Computed values

compound, case, theory, result
delta-gallium selenide, "two-dimensional structure, layer number N = 1", r2SCAN+D3(BJ), mean nearest-neighbor separation 2.446 angstrom; separation of the outermost nuclei along the surface normal 4.756 angstrom; lattice parameter a 3.751 angstrom
TlCu₃Se₂, "(100) thin film, around 14 angstroms thick, outermost selenium swapped out for tellurium", PBEsol, mean nearest-neighbor separation 2.545 angstrom; separation of the outermost nuclei along the surface normal 12.82 angstrom; dNN between a substituted site and the rest of the film 2.562 angstrom